Computed values

We ran LAK on r2SCAN geometries on a Ga atom (bonded to 5 O; 3.99 Å from the defect) at an O vacancy holding two H (charge 0; as two H on metals; the missing O was bonded to 1 In and 2 Ga; nearest metals Ga at 2.0 Å, Ga at 2.0 Å, In at 2.4 Å, Zn at 2.9 Å and Zn at 3.0 Å) in non-crystalline InGaZnO4 (remark: such values missed their lab check; a learned potential made the glass; the sign means little, as η is near 1) and found that its C_Q (e²qQ/h) of ⁷¹Ga is 17.0 MHz.